First-principles data

- solid Ti(C4H10Se)2Cl4 (C4H10Se has SMILES CC[Se]CC), molecular solid crystallizing in P21/c, primitive cell containing 4 formula units: r2SCAN-D4//rev-vdW-DF2 (remark: the same calculation in rev-vdW-DF2 missed its lab check on differences between like compounds) subl. enthalpy (298 K) 115.0 kJ/mol